DFT results

copper mercury indium sulfide CuHg$_{2}$InS$_{4}$ (space group Cm) / DFT (PBEsol) / cell volume per atom: 23.0 A^3/atom
LiCo$_{2}$IO$_{6}$ (space group R3), (10$\bar{1}$0) in-plane biaxial strain of +1.5% / hybrid DFT (HSE06) / c-axis lattice parameter: 13.03 Å / density: 5.818 g/cm³ / average nearest-neighbor distance: 1.939 Å / minimum first-shell distance around Li: 2.156 Å / maximum first-shell Li–neighbour separation r$_{max}$: 2.216 Å / ε$_{⊥}$ (normal to the (10$\bar{1}$0) plane): -1.113 %
cesium gold germanide Cs$_{3}$AuGe$_{4}$ (space group Pmmn), -1.5% [010] uniaxial strain / DFT (r2SCAN) / CBM effective mass: 0.68 m_0
MgCdCu$_{3}$Ga intermetallic (space group P6$_{3}$mc) / DFT (r2SCAN) / lattice parameter a: 5.068 Å / c-axis lattice parameter: 7.862 Å / density: 7.540 g/cm³ / average nearest-neighbor distance: 2.595 Å
hafnium tantalum vanadium carbide Hf$_{5}$TaVC$_{3}$ (space group P3m1), under 4.5 GPa / DFT (PBEsol) / average DOS within approximately ±0.2 eV of the Fermi level: 0.562 states/eV per atom / degree of spin polarisation around E$_{F}$: -0.74 % / highest spin magnetic moment among all atomic sites: 0.859 μ_B
zirconium chromium nitride Zr$_{5}$CrN$_{6}$ (space group C2/m) / hybrid DFT (HSE06) (remark: not the ground state) / E$_{form}$: -1.61 eV atom⁻¹
magnesium zinc molybdenum nitride MgZnMo$_{2}$N$_{4}$ (space group P$\bar{3}$m1), under uniaxial strain of -3.6% in the [0001] direction, other dimensions fixed / DFT (PBEsol) / theoretical band gap: 0.64 eV
InGa$_{3}$Sb$_{2}$As$_{2}$ (space group P3m1) / DFT (r2SCAN) / lattice parameter a: 4.237 Å / c-axis lattice parameter: 14.05 Å / density: 5.454 g/cm³ / average nearest-neighbor distance: 2.572 Å / minimum first-shell distance around Sb: 2.617 Å / maximum first-shell Sb–neighbour separation r$_{max}$: 2.733 Å
CH$_{3}$Cl (space group P2$_{1}$/c) / rVV10 / cell volume per atom: 12.1 A^3/atom
TaNbCo$_{3}$Al$_{3}$ intermetallic (space group P4mm) / MACE-MPA-0 (machine-learned potential) / B$_{0}$: 169 GPa
Y2TeS (space group P63/mmc) / PET-MAD-S 1.6 (machine-learned potential) / B$_{0}$: 71 GPa
La$_{4}$IrRh$_{3}$Au$_{2}$ intermetallic (space group Cm), +1.5% [100] uniaxial strain / DFT (r2SCAN) / average DOS within approximately ±0.2 eV of the Fermi level: 0.653 states/eV per atom / ΔE vs. the undeformed cell: 1.053 meV atom⁻¹ / uniaxial stress σ (positive in tension): 0.933 GPa